DFT results

| formula | symmetry | experiment | method | result |
|---|---|---|---|---|
| GdLu7Mo12O48 | P1 | - | r2SCAN meta-GGA | ρ_calc 6.20 g/cm^3; energy relative to competing phases 8 meV atom⁻¹; crystal binding energy relative to isolated atoms 6.20 eV/atom |
| Al1 Co2 Fe1 | P4/mmm, No. 123 | - | r2SCAN meta-GGA | ρ_calc 7.30 g/cm^3; energy relative to competing phases 34 meV atom⁻¹; electronic density of states at the Fermi level N(E_F) 0.22 per eV per atom |
| Ir3 P3 Pt5 | I41md, No. 109 | - | r2SCAN meta-GGA | ρ_calc 16.71 g/cm^3; energy relative to competing phases 33 meV atom⁻¹; crystal binding energy relative to isolated atoms 5.83 eV/atom; electronic density of states at the Fermi level N(E_F) 0.41 per eV per atom |
| CuInTe2 | I-42d | density = 6.02 g/cm³ (298 K), cohesive energy = 2.78 eV per atom (mass spectrometry) | r2SCAN meta-GGA | ρ_calc 5.94 g/cm^3; energy relative to competing phases -31 meV atom⁻¹; crystal binding energy relative to isolated atoms 3.07 eV/atom |
| Mg2 N3 Ta1 | C2/c, No. 15 | - | r2SCAN meta-GGA | ρ_calc 7.29 g/cm^3; energy relative to competing phases 13 meV atom⁻¹; crystal binding energy relative to isolated atoms 5.60 eV/atom |
| Ni3 Sb1 | Pm-3m, No. 221 | - | r2SCAN meta-GGA | ρ_calc 9.83 g/cm^3; energy relative to competing phases 41 meV atom⁻¹; crystal binding energy relative to isolated atoms 4.21 eV/atom; electronic density of states at the Fermi level N(E_F) 1.04 per eV per atom |
| Al1 N1 Si3 | Cc, No. 9 | - | r2SCAN meta-GGA | ρ_calc 2.60 g/cm^3; energy relative to competing phases 540 meV atom⁻¹; crystal binding energy relative to isolated atoms 4.59 eV/atom |
| Fe2 Mn1 Ni4 Sb4 Ti1 | P-42m, No. 111 | - | r2SCAN meta-GGA | ρ_calc 7.67 g/cm^3; energy relative to competing phases 67 meV atom⁻¹; crystal binding energy relative to isolated atoms 4.13 eV/atom; electronic density of states at the Fermi level N(E_F) 0.05 per eV per atom |
| Ca15 Cu1 O16 | Immm, No. 71 | - | r2SCAN0 | ρ_calc 3.58 g/cm^3; energy relative to competing phases 33 meV atom⁻¹ |
| CsYS2 | R-3m | - | r2SCAN+rVV10 | ρ_calc 4.14 g/cm^3; energy relative to competing phases -109 meV atom⁻¹; crystal binding energy relative to isolated atoms 5.00 eV/atom |
| WMoTe4 | Pmmn | - | vdW-DF-cx | ρ_calc 8.56 g/cm^3; energy relative to competing phases 28 meV atom⁻¹ |
| disodium disilicate | I-4c2, No. 120 | Na2Si2O5 (phase not stated): density = 2.496 g/cm³ | r2SCAN meta-GGA | ρ_calc 2.12 g/cm^3; energy relative to competing phases 94 meV atom⁻¹; crystal binding energy relative to isolated atoms 5.49 eV/atom |